First-principles data

We ran r2SCAN+rVV10 on aluminum lanthanum oxide glass (La/(Al+La) = 0.34) (remark: a learned potential made the glass) and found that its mean Born charge (Al) is 2.72 e, its mean Born charge (La) is 3.97 e and its mean Born charge (O) is -2.10 e.